Simulation summary

When ZnRuLa (P-62m) is calculated with r²SCAN, the size of the Zn NMR quadrupolar coupling C_Q is 6.09 MHz and the highest pure quadrupole resonance frequency of zinc is 1.70 MHz. We ran r2SCAN + spin-orbit coupling on UCdBa2S6 (C2/m) and found that its r2SCAN+SOC band gap is 0.89 eV. When Zn5Ag2Cu (I4/mmm) is calculated with r²SCAN, the spectral extent of optical hyperbolicity is 0.00 eV and the interband ε_2 averaged over 800–2500 nm is 18. When SnMg5Y6 (Cmmm) is calculated with r²SCAN, the ε_2 at 3 eV excluding the intraband (Drude) term is 12 and the ε_2 at 5 eV excluding the intraband (Drude) term is 5.7. We ran r²SCAN on Rh2Ga (I4/mmm) and found that its absorption cross section per unit volume of a small sphere in water from 400 to 700 nm is 16 μm²/μm³ and its absorption cross section per unit volume of a small sphere in water from 700 to 1350 nm is 4.5 μm²/μm³. When PuBaRb2O5 (Immm) is calculated with r²SCAN, the electron effective mass along a is 2.9 m0 and the electron mass parallel to the b-axis is 13 m0. When Al3CuTi3Ge2 (P-62m) is calculated with r²SCAN, the ρλ product along the least favorable axis is 72.2 ×10⁻¹⁶ Ω m². We ran r2SCAN+rVV10 on C2H6Se2 (Fdd2) and found that its electron effective mass for density of states calculations is 4.3 m0, its CB effective density of states at 300 K is 2.2e+20 cm⁻³, its splitting between the lowest and second-lowest conduction bands is 0.25 eV, its effective mass of a hole (m*_h) is 1.9 m0, its valence-band density-of-states effective mass is 4.8 m0 and its valence-band effective DOS at 300 K is 2.6e+20 cm⁻³. When Al4PtIr3 (P4/mmm) is calculated with r²SCAN, the shear modulus of elasticity is 105 GPa, the Young's modulus is 275 GPa, the Poisson's ratio ν is 0.31, the density ρ is 13.3 g/cm³, the hydrostatic bulk modulus is 234 GPa and the A^U is 0.76. We ran r²SCAN on In2S3 (R-3) and found that its ratio of bulk modulus to shear modulus is 2.31, its longitudinal speed of sound is 4.53 km/s, its transverse wave speed c_T is 2.37 km/s, its Debye velocity is 2.65 km/s, its Debye characteristic temperature is 277 K and its κ_L,min is 0.64 W m⁻¹ K⁻¹. We ran r²SCAN on RuNiLa2 (Amm2) and found that its plasma energy is 2.41 eV, its √⟨v_F²⟩ is 3.59 ×10⁵ m/s, its resistivity–mean free path product (ρλ) is 33.1 ×10⁻¹⁶ Ω m², its lowest Drude plasma frequency is 1.72 eV, its maximum plasma energy ħω_p is 3.01 eV and its ρλ product along the best axis is 22.1 ×10⁻¹⁶ Ω m². We ran r²SCAN on CuPd2Mn (P4/mmm) and found that its mean Bader atomic volume of manganese is 10.7 Å3, its mean Bader atomic volume of palladium is 16.8 Å3 and its mean Bader atomic volume of copper is 11.8 Å3. We ran r²SCAN on RhNiSi4 (R-3m) and found that its shear modulus of elasticity is 51.2 GPa, its Young's modulus is 140 GPa, its Poisson's ratio ν is 0.36, its density ρ is 5.43 g/cm³, its hydrostatic bulk modulus is 172 GPa and its A^U is 1.2. We ran r²SCAN on AgNiTi4 (P4/mmm) and found that its bulk modulus K is 131 GPa. We ran r²SCAN on CuPt5Nb (P4/mmm) and found that its N(E_F) with SOC is 0.88 per eV per atom and its E_coh (SOC) is 5.55 eV per atom. We ran r²SCAN on Mo6NbHf (Amm2) and found that its EFG V_zz (Hf) is -4.04 ×10²¹ V/m², its hafnium electric field gradient (EFG) asymmetry parameter is 0.25, its size of the Hf NMR quadrupolar coupling C_Q is 329 MHz, its highest pure quadrupole resonance frequency of hafnium is 70.1 MHz, its EFG V_zz (Nb) is -0.71 ×10²¹ V/m² and its niobium electric field gradient (EFG) asymmetry parameter is 0.76.